Task: estimate the rev-vdW-DF2 result for solid C12H28GeN2S3 (SMILES CN(C)CC(C)(C)[S][Ge]1([S-])[S]C(C)(C)C[N+]1(C)C) (4 formula units per primitive cell of the P21/c molecular crystal).
Answer: average Ge-S bond distance 2.231 angstrom, average Ge-N bond distance 2.221 angstrom, min. intermol. S-H dist. 2.70 angstrom, min. intermol. C-H dist. 2.77 angstrom and smallest intermolecular H–H separation 2.20 angstrom